[TASK] Zr2Pt2AlSb in I-42d, on the lattice of Zr2Ni2AlSb: calculated band gap = 1.60 eV
[evGW0@PBEsol] Cu₃TaS₃Te in R3m, +3.38% shear deformation between [0001] and [11̄00] (remark: doubtful: the step to a band edge, which was taken from another method's bands, may not hold here): calculated smallest direct gap = 3.074 eV
[HSE06 hybrid DFT] SrZrSb in I4/mmm: formation energy = -0.79 eV/atom
[HSE06 hybrid DFT] InGaAsP in P-4m2, +1.5% uniaxial strain along [001]: volume = 24.4 Å³/atom